- oxygen vacancy with an added hydrogen atom near the interface of monoclinic HfO<sub>2</sub>(001) deposited on amorphous SiO<sub>2</sub>, 2.0 angstroms inside the SiO<sub>2</sub> (amorphous) from interface 1: r²SCAN (remark: one site in one model; a metastable level in HSE06; the passivant doesn't stay bonded at the defect; includes a wider rearrangement of the stack; the same calculation in HSE06 missed its lab check) trap energy above the monoclinic HfO<sub>2</sub> valence band, +3/+2 transition 4.17 eV